DFT results

We ran HSE06 on Cu on Si's site in zinc-blende SiGe (F-43m) (an ordered alloy, in its lowest form at each charge) (remark: not checked against measurements) and found that its lowest principal value of the elastic dipole (positive if it expands the crystal) (charge -2, Fermi level at the valence band top) is -4.3 eV, its middle principal value of the elastic dipole (positive if it expands the crystal) (charge -2, Fermi level at the valence band top) is 2.0 eV and its highest principal value of the elastic dipole (positive if it expands the crystal) (charge -2, Fermi level at the valence band top) is 2.0 eV. We ran rev-vdW-DF2//r2SCAN+rVV10 on (cyclopentadienyl)tris(dimethylamido)hafnium adsorbed on a full inhibitor layer of trimethoxy(phenyl)silane (bound by SiPh(OMe)3 + H* → SiC8H11O2* + CH4O; 2.1 per nm²) on a-SiO$_{2}$ slab with 4.1 surface OH per nm² (1.45 nm² cell) (remark: not checked against measurements; one patch of a glass that a learned potential made; the slab has a lower form) and found that its molecular adsorption energy (negative if bound) is -0.68 eV.